## polar orthorhombic (Pca2_1) Hf$_{0.5}$Zr$_{0.5}$O$_2$, Ca on 3.12% of cation sites, compensating O vacancies on 1.56% of O sites, uncompensated O vacancies on 1.56% of O sites, cell and ions relaxed to zero stress, single Zr$_{16}$Hf$_{15}$CaO$_{62}$ SQS cell
HSE results
remark: not checked against measurements
calculated E$_{gap}$ (counting any defect levels): 2.33 eV

## antipolar Pbca Hf$_{0.5}$Zr$_{0.5}$O$_2$ co-doped with 3.12% Al on the cation sublattice and 1.56% H on the anion sublattice, cell and ions relaxed to zero stress, single Zr$_{16}$Hf$_{15}$AlO$_{63}$H SQS cell
GGA-PBEsol results
remark: not checked against measurements
calculated E$_{gap}$ (counting any defect levels): 3.83 eV

## wurtzite GaN co-doped with Li (8.33% of cation sites) and Zr (16.7% of cation sites), cell and ions relaxed to zero stress, single Ga$_{36}$Zr$_8$Li$_4$N$_{48}$ SQS cell
HSE results
remark: this method missed its lab check
calculated E$_{gap}$ (counting any defect levels): 2.41 eV

## (Ba, Mo)-codoped t-HfO$_2$ (P42/nmc) with dopants on 3.12% and 3.12% of cation sites, respectively, cell and ions relaxed to zero stress, single Hf$_{30}$BaMoO$_{64}$ SQS cell
HSE06 on r2SCAN+rVV10 geometries results
remark: not checked against measurements
calculated E$_{gap}$ (counting any defect levels): 3.57 eV

## polar orthorhombic (Pca21) Hf0.5Zr0.5O2 with uncompensated vacancies on 3.12% of the O sites, (001) film at -2% biaxial strain, one quasi-random Hf16Zr16O62 cell, uniform polarization reversal with oxygen crossing the cation planes, through Pbcm
HSE06 on r2SCAN+rVV10 geometries results
calculated E$_{gap}$ (at the transition state): 2.68 eV

## bilayer of GaSe-type GaInS2 (S-Ga-In-S from the bottom) on SnSe2 in AbC AbbA stacking, site letters run upward, cations lowercase and anions uppercase, layers constrained to equal in-plane lattice constants
rev-vdW-DF2 results
remark: not checked against measurements
calculated E$_{gap}$: 0.64 eV

## polar orthorhombic (Pca21) ZrO2 with Sr on 6.25% of the cation sites and compensating vacancies on 3.12% of the O sites, clamped to the polar phase's (111) plane at 0% biaxial strain, in its own lowest orientation, one quasi-random Zr30Sr2O62 cell
r2SCAN+rVV10 results
remark: not checked against measurements
calculated E$_{gap}$ (counting any defect levels): 3.94 eV

## (Ba, Nb)-codoped t-ZrO$_2$ (P42/nmc) with dopants on 6.25% and 12.5% of cation sites, respectively, cell and ions relaxed to zero stress, single Zr$_{26}$Nb$_4$Ba$_2$O$_{64}$ SQS cell
HSE06 on r2SCAN+rVV10 geometries results
remark: not checked against measurements; the tetragonal cell is distorted, and is tetragonal only on average
calculated E$_{gap}$ (counting any defect levels): 4.41 eV

## perovskite BaTiO$_3$ with 2 K for Ba and 2 Nb for Ti per 8 formula units, SQS, no configurational averaging, zero stress, space group: Cm
DFT-LDA results
remark: not checked against measurements
calculated E$_{gap}$: 1.86 eV

## rock salt AlN with Ga on 8.33% of the cation sites and La on 8.33% of the cation sites, stress-free, one quasi-random Al40Ga4La4N48 cell
DFT-LDA results
remark: the same calculation in HSE06 missed its lab check
calculated E$_{gap}$ (counting any defect levels): 2.73 eV

## Pca2₁ Hf$_{0.5}$Zr$_{0.5}$O$_2$ with 6.25% Mg on cation sites, compensated by vacancies on 3.12% of O sites, biaxially strained (+2%) (001) film, single Hf$_{15}$Zr$_{15}$Mg$_2$O$_{62}$ SQS, coherent polarization reversal by exchange of the polar and nonpolar spacer layers
HSE06 on r2SCAN+rVV10 geometries results
calculated E$_{gap}$ (at the transition state): 5.18 eV

## tetragonal (P42/nmc) HfO2 with Y on 12.5% of the cation sites and compensating vacancies on 3.12% of the O sites, clamped to the polar phase's (111) plane at -2% biaxial strain, in its own lowest orientation, one quasi-random Hf28Y4O62 cell
HSE06 on r2SCAN+rVV10 geometries results
remark: not checked against measurements; the tetragonal cell is distorted, and is tetragonal only on average
calculated E$_{gap}$ (counting any defect levels): 6.01 eV

## B1-phase AlN with In occupying 12.5% and Gd occupying 12.5% of cation sites, cell and ions relaxed to zero stress, single Al$_{36}$In$_6$Gd$_6$N$_{48}$ SQS cell
HSE06 on r2SCAN+rVV10 geometries results
remark: this method missed its lab check; 4f levels left out
calculated E$_{gap}$ (counting any defect levels): 3.61 eV